First-principles data

A15 SnV3 (Pm-3n, cubic), Mo-for-vanadium substitution, 1 in 24 | DFT-r2SCAN | substitution energy: -0.07 eV
Au7Ge2K4 (R-3m, rhombohedral), Ga-for-Ge substitution, 1 in 4 | DFT-r2SCAN | substitution energy: -0.05 eV
Bi2LaO6Sc (R3, rhombohedral), Cd-for-Bi substitution (site 2 of 2), 1 in 6 | DFT-HSE06 (remark: doubtful: it includes the strain energy of another functional's geometry) | substitution energy: 1.27 eV
Cd5S2Se4Zn (Cm, monoclinic), As-for-Se substitution (site 3 of 4), 1 in 12 | DFT-PBEsol | substitution energy: 2.05 eV
hexagonal palladium monotelluride, vanadium-for-Pd substitution, 1 in 16 | r2SCAN+D3(BJ)-ATM | substitution energy: -0.08 eV
CrRh3 (Pm-3m, cubic), Cd-for-Cr substitution, 1 in 8 | SevenNet-0 (machine-learned potential) | substitution energy: 0.51 eV
Cu2Zn10Zr (P-1, triclinic), Au-for-Zn substitution (10-fold site), 1 in 20 | DFT-r2SCAN | substitution energy: -0.15 eV
α-Ta2C (P-3m1), Sc substituting for Ta, 1 in 18 | DFT-r2SCAN | substitution energy: 0.48 eV
BaCd2 (Imma, orthorhombic), La-for-Ba substitution, 1 in 8 | vdW-DF-cx (remark: doubtful: it includes the strain energy of another functional's geometry) | substitution energy: 0.15 eV
AlC3HfTi5 (R3m, rhombohedral), Nb-for-Hf substitution, 1 in 4 | DFT-r2SCAN | substitution energy: 0.08 eV
Hf2RhV3 (R-3m, rhombohedral), Sc-for-Hf substitution, 1 in 8 | DFT-PBEsol | substitution energy: 0.45 eV
AlIn2N3 (R3, rhombohedral), C-for-N substitution (site 2 of 4), 1 in 24 | DFT-PBEsol | substitution energy: 3.77 eV
Cr5CuSe8 (I-4m2, tetragonal), Zn-for-Cr substitution (4-fold site), 1 in 10 | DFT-HSE06 | substitution energy: -0.25 eV
Mn5Si3-type pentatitanium trisilicide, Hf-for-Ti substitution (8-fold site), 1 in 30 | DFT-HSE06 | substitution energy: 0.81 eV
Cu4InSb (F-43m, cubic), Cd-for-Sb substitution, 1 in 4 | DFT-PBEsol (remark: doubtful) | substitution energy: -0.59 eV
AlBaMgPt2 (I-4m2, tetragonal), Pd-for-Pt substitution, 1 in 10 | PET-OMat-S (machine-learned potential) | substitution energy: 0.52 eV